Calculated properties

Pd<sub>2</sub>PtHg<sub>2</sub>O<sub>8</sub> (space group No. 12) | LAK | ΔE<sub>f</sub>: -0.56 eV/atom
Cu3Nb2S8 (space group P-3m1) | LDA (remark: doubtful: it includes the strain energy of another functional's geometry) | ΔE<sub>f</sub>: -0.58 eV/atom
ZrHfCrC (space group No. 187) | MS0 (remark: doubtful: it includes the strain energy of another functional's geometry) | ΔE<sub>f</sub>: -0.02 eV/atom
Mn<sub>2</sub>FeCoO<sub>4</sub> (space group No. 82) | HSE06 (remark: not the ground state; doubtful: it includes the strain energy of another functional's geometry) | ΔE<sub>f</sub>: -1.55 eV/atom
C<sub>8</sub>H<sub>6</sub>CrSe<sub>4</sub> (space group No. 2) | r2SCAN+rVV10 | ΔE<sub>f</sub>: 0.42 eV/atom
Mo<sub>2</sub>Ru<sub>3</sub>IrCo<sub>2</sub> (space group No. 25) | SevenNet-0 (machine-learned potential) | ΔE<sub>f</sub>: -0.09 eV/atom
Zr<sub>3</sub>NbMg<sub>2</sub>C<sub>2</sub> (space group No. 187) | MACE-MPA-0 (machine-learned potential) | ΔE<sub>f</sub>: -0.44 eV/atom
Rb<sub>2</sub>KAg<sub>3</sub>Sb<sub>2</sub> (space group No. 166) | r2SCAN | ΔE<sub>f</sub>: -0.41 eV/atom